DFT results

Calculations on SrGeBr6 (space group R-3m) with SCAN yield an average electron effective mass of 0.32 m_e. With PBEsol+D3(BJ), we obtain for NaClF (space group I4/mmm, #139) an average electron effective mass of 1.00 m_e. Calculations on C$_{6}$H$_{4}$BCl$_{3}$N$_{2}$Se (space group C2/m, #12) (at 1.5 GPa) with r2SCAN+D3(BJ) yield an average electron effective mass of 2.54 m_e. Calculations on Ca$_{3}$HfTiO$_{7}$ (space group I4mm, #107) with PBEsol+U yield an average electron effective mass of 0.74 m_e.